Simulation summary

compound; space group; system; theory; V/N [Å^3/atom]
Hf2WTiO8; Cmm2; -1.2% uniaxial strain along [001]; PET-OMat-S (machine-learned potential); 12.1